Computed values

alpha-Ti (#194), vacancy-assisted diffusion of substitutional tantalum on titanium sites, path: the lowest for long-range travel by PBEsol (remark: a rival form or path lies close; this method missed its lab check) -> migration volume ΔVm = ∂Em/∂P -3.0 Å3, ∂Em/∂ε_biax in the (001) plane, tensile strain positive 32 meV/%, lower limit over orientations of the slope of hopping barrier versus tensile strain, uniaxial loading along [100] -7 meV/%, largest (most positive) strain coefficient of the migration energy among orientations, under uniaxial tension along [100] 41 meV/%
wurtzite BeO, vacancy-assisted diffusion of substitutional nitrogen on oxygen sites, path: the lowest for long-range travel within one plane, charge -1 by PBEsol (remark: a rival form or path lies close; not checked against measurements) -> migration volume ΔVm = ∂Em/∂P 4.5 Å3, ∂Em/∂ε_biax in the (001) plane, tensile strain positive -124 meV/%, lower limit over orientations of the slope of hopping barrier versus tensile strain, uniaxial loading along [100] -76 meV/%, largest (most positive) strain coefficient of the migration energy among orientations, under uniaxial tension along [100] 14 meV/%